Within WC, zirconium manganese cobalt germanide (ZrMnCoGe) (space group F-43m, cubic) is found to have an enthalpy of formation of -0.34 eV per atom.
In3AlP2As2 (space group C2) was studied in DFT-PBEsol, where its enthalpy of formation equals -0.27 eV per atom.
Cs$_{2}$PbClBr$_{5}$ (space group I4mm, tetragonal) was studied in DFT (LDA), where its enthalpy of formation equals -1.46 eV per atom.
Sn4Se3S3 (space group P2/m) was studied in r²SCAN-L (remark: doubtful: it includes the strain energy of another functional's geometry), where its enthalpy of formation equals -0.40 eV per atom.
WRu3 (space group P63/mmc) was studied in r²SCAN+SOC, where its enthalpy of formation equals -0.05 eV per atom.
Within MACE-MPA-0 (machine-learned potential), Pd3In2 (space group P-3m1) is found to have an enthalpy of formation of -0.37 eV per atom.
thortveitite-type scandium pyrogermanate was studied in DFT-PBEsol, where its enthalpy of formation equals -2.64 eV per atom.
calcium magnesium telluride (CaMgTe$_{2}$) (space group R-3m, rhombohedral) was studied in DFT-PBEsol, where its enthalpy of formation equals -1.23 eV per atom.
Within DFT-PBEsol, Be2Zn2TeSe3 (space group Pm) is found to have an enthalpy of formation of -0.60 eV per atom.
Within TM, intermetallic InGa$_{2}$Zn (space group Pmmm, orthorhombic) (remark: doubtful: it includes the strain energy of another functional's geometry) is found to have an enthalpy of formation of 0.05 eV per atom.
intermetallic Mn$_{2}$FeSn$_{3}$ (space group Cmmm, orthorhombic) was studied in DFT-r2SCAN (remark: doubtful), where its enthalpy of formation equals -0.02 eV per atom.
intermetallic BaInAu$_{2}$Zn (space group I-4m2, tetragonal) was studied in optB86b-vdW, where its enthalpy of formation equals -0.53 eV per atom.
Within DFT-PBEsol, hafnium tungsten niobium silicide (HfW$_{2}$NbSi$_{4}$) (space group Pm, monoclinic) is found to have an enthalpy of formation of -0.42 eV per atom.
Within DFT-r2SCAN, TiNbSnC (space group P-6m2) is found to have an enthalpy of formation of -0.68 eV per atom.
Within DFT-PBEsol, MgSrNF (space group R3m, rhombohedral) is found to have an enthalpy of formation of -1.73 eV per atom.
intermetallic SrMg$_{2}$Ag$_{3}$ (space group P6/mmm, hexagonal) was studied in TM (remark: doubtful: it includes the strain energy of another functional's geometry), where its enthalpy of formation equals -0.13 eV per atom.
WGeSi (space group Fdd2, orthorhombic) was studied in DFT-r2SCAN, where its enthalpy of formation equals 0.09 eV per atom.
Within BEEF-vdW, intermetallic IrCu$_{2}$Al (space group F-43m, cubic) is found to have an enthalpy of formation of -0.31 eV per atom.
Within MS1, BeZn$_{4}$S$_{4}$Se (space group R3m, rhombohedral) (remark: doubtful: it includes the strain energy of another functional's geometry) is found to have an enthalpy of formation of -0.80 eV per atom.
Within vdW-DF-cx, NbSi4C5 (space group P3m1) is found to have an enthalpy of formation of -0.10 eV per atom.
Within DFT-PBEsol, As2Te2Se (space group Immm) is found to have an enthalpy of formation of 0.02 eV per atom.
Within rVV10, InGa$_{2}$Al$_{3}$Se$_{3}$S$_{3}$ (space group P31m, trigonal) is found to have an enthalpy of formation of -0.75 eV per atom.
Within DFT-r2SCAN, In$_{5}$AlSb$_{5}$As (space group P3m1, trigonal) is found to have an enthalpy of formation of -0.25 eV per atom.
Within DFT-r2SCAN, potassium indium fluoride (K$_{2}$InF$_{5}$) (space group P4/mmm, tetragonal) is found to have an enthalpy of formation of -2.89 eV per atom.